According to hybrid DFT (HSE06), Ba2 F5 La1 S1 in P4/nmm has a calculated band gap E_g of 3.00 eV.
According to r2SCAN+rVV10, N17 Sc18 Sn4 in P-3m1 has a calculated band gap E_g of 0.00 eV.
According to GW (G₀W₀@r2SCAN), Ag1 Ir1 S2 in P21/m (start: r²SCAN) has a calculated band gap E_g of 1.58 eV.
According to DFT (r2SCAN), Cu2 O11 Te2 W4 in I4/mmm has a calculated band gap E_g of 0.00 eV.
At the DFT (r2SCAN) level, Li4 N6 Si2 Sr3 in Cm shows a calculated band gap E_g of 2.91 eV.
According to GW (G₀W₀@r2SCAN), Li1 O2 Y1 in R-3m has a calculated band gap E_g of 6.87 eV.
According to DFT (r2SCAN), ordered Hf0.5Ti0.5O2 in R3 has a calculated band gap E_g of 3.04 eV. As measured, Hf0.5Ti0.5O2 (orthorhombic, Pbcn) has an optical gap of 3.42 eV (film, annealed, indirect allowed transition, XPS Hf:Ti 0.38:0.62, optical absorption).
According to DFT (r2SCAN), Au2 Fe1 Mn2 in I4/mmm has a calculated band gap E_g of 0.00 eV.